Mg3HfPt4 (space group Pmma); DFT (r2SCAN); magnetic moment: 0.00 μB/atom
NbVCo (space group Amm2, #38); DFT (r2SCAN); magnetic moment: 0.00 μB/atom